DFT results

fluorinated anatase TiO2(101), with 5.2 terminal F and 5.2 bridging F per nm², etch step *TiF2 + HF(g) → *TiF2-F + H (on 1 F) (HF splitting its H-F bond), simulation box with 1.16 nm² in-plane area / r²SCAN+rVV10 (remark: not checked against measurements; other bonds change too; the product isn't quite the equation's) / reverse barrier: 0.69 eV
bare TiN(100) versus methylated amorphous SiO2 (a model of SiOCH), with 2.8 Si-CH3 and 1.4 OH per nm², initial uptake of bis(ethylcyclopentadienyl)ruthenium after the inhibitor pyrrole (100 Pa; a full layer wherever it stays), partial pressure of the precursor: 10 Pa / transition-state theory on r²SCAN+rVV10 (no better than guessing on published processes) (remark: this method missed its lab check on sticking probabilities; first steps on ideal surfaces, not a film's selectivity; one patch of a glass that a learned potential made; the limits are for a further step that takes 1 s or no time; the slab may have a lower form; this approach missed its lab check on selectivity; uptake on SiOCH may be too high; uptake on TiN(100) is rough) / lower limit of log10 of the uptake rate on TiN(100) over that on SiOCH (150 °C): -17.1 / lower limit of log10 of the uptake rate on TiN(100) over that on SiOCH (250 °C): -13.9 / lower limit of log10 of the uptake rate on TiN(100) over that on SiOCH (350 °C): -14.5 / upper limit of log10 of the uptake rate on TiN(100) over that on SiOCH (150 °C): -5.9 / upper limit of log10 of the uptake rate on TiN(100) over that on SiOCH (250 °C): -5.6 / upper limit of log10 of the uptake rate on TiN(100) over that on SiOCH (350 °C): -5.4
amorphous In-Zn mixed oxide with a molar In-to-Zn ratio of 1:5, O atom (bonded to 1 In and 3 Zn; to 4 Zn without the defect; 3.01 Å from the defect) at interstitial H (charge -1; as H on metal; nearest metals Zn at 1.6 Å, Zn at 1.7 Å, Zn at 2.4 Å, Zn at 2.6 Å and Zn at 3.1 Å) / HSE06 on r²SCAN geometries (remark: such values missed their lab check; a learned potential made the glass; usually not the lowest form at this charge) / quadrupole coupling C_Q of ¹⁷O: -1.30 MHz
surface-hydroxylated m-ZrO2(-111) (4.5 OH_br/nm²), F atom (in C2F3O2; bonded to C; one of 2 alike) of reacted CF3COOH (split into C2F3O2 (on Zr) and H (on O)), adsorbate coverage of 0.75 per nm² / r²SCAN+rVV10 (remark: other products may be lower) / bond length F-C: 1.32 Å / height above the adsorbate-free surface's top heavy atom: 3.0 Å
IGZO [R3m, no. 160], Si substitutional on Zn (SiZn), modeled as ordered, q = +2 defects at 1E20/cm³, no phonon scattering by electrons or holes / PBEsol (partly with r²SCAN force constants) + T-matrix and Boltzmann transport (remark: the same calculation in r2SCAN missed its lab check on dopants that give free carriers; the defect's scattering is probably a little low; the real, disordered material conducts heat much less well) / mean phonon-defect scattering rate from the force-constant change alone (0.5 THz): 0.11 ns⁻¹ / mean phonon-defect scattering rate from the force-constant change alone (1 THz): 2.2 ns⁻¹ / mean phonon-defect scattering rate from the force-constant change alone (1.5 THz): 18 ns⁻¹ / mean phonon-defect scattering rate from the force-constant change alone (2 THz): 130 ns⁻¹ / mean phonon-defect scattering rate from the force-constant change alone (3 THz): 48 ns⁻¹ / mean phonon-defect scattering rate from the force-constant change alone (4 THz): 88 ns⁻¹
second transition state of the Si-N bond-breaking wet-etch reaction between aqueous H3PO4 and Si(NH2)2F-NHSiH3 (SiN_x cluster model), 3 further explicit waters, etchant at 1 mol/L, associative path; at this point: 2 H transfers / ωB97M-V/SMD//B3LYP-D4 / Si-N Wiberg bond order (bond to the leaving group): 0.80 / intrinsic atomic orbital charge on the central Si: 1.82 e / intrinsic atomic orbital charge on the leaving N: -1.18 e
180° domain boundary on (21-30) in wurtzite AlP, IDB* with kinks 2.5 u.c. apart, migration step = shift of the existing kinks, +3% biaxial strain ⊥ c / r2SCAN (remark: not checked against measurements) / wall energy: 184.5 mJ/m² / barrier for the whole wall to move one step: 143.6 mJ/m² / change in polarization across the wall: 172.9 μC/cm²
gas-phase reaction HfCl4 + cyclo[OSiH2OSiH2OSiH2OSiH2] → Hf(OSiH2OSiH2OSiH2OSiH2Cl)Cl3, second reactant: a molecular model of a siloxane ring of four Si; surface modeled: silica / ωB97X-D3(BJ) (remark: another of the model's groups binds in the highest saddle, which may lie too low) / activation entropy at 298 K and 1 bar (from separated reactants, singlet path): -201.0 J/(mol K) / zero-point contribution to the activation enthalpy (from separated reactants, singlet path): 4.0 kJ/mol